Computed values

Within r2SCAN, an O atom (bonded to 1 In, 1 Ga and 2 Zn; to 1 In, 1 Ga and 1 Zn without the defect; 2.51 Å from the defect) at an O vacancy holding one H (charge -1; as H on metal; the missing O was bonded to 3 In and 1 Zn; nearest metals In at 2.1 Å, Zn at 2.3 Å, In at 2.5 Å, In at 2.8 Å and Ga at 3.0 Å) in a-InGaZnO4 (remark: not checked against measurements; a learned potential made the glass; it may ionize in a larger cell; metals trap two of the electrons, and in HSE06 such forms are almost never as stable as charge +1; includes a lasting rearrangement of the glass; without the cell's charged background, about 0.2 eV higher per unit of positive charge; with the core hole its sign may differ) is found to have an initial-state O 1s binding energy relative to the average for oxygen in the defect-free film of 0.26 eV and an initial-state chemical shift of the O 1s XPS binding energy from the same atom's defect-free value of 0.48 eV.